At the B3LYP-D4/C-PCM with 12 explicit outer waters level, [Au(C2H3O2)(OH)]− in water (linear, singlet, ligand bound by 1 carboxyl O; ligand, in any protonation state: acetate) shows an avg. d(Au–O_carboxyl) of 2.053 Å, a mean bond length ⟨Au–OH⟩ of 2.017 Å, a count of donated hydrogen bonds to outer-sphere water of 1 and a number of hydrogen bonds accepted from outer-sphere water molecules of 6.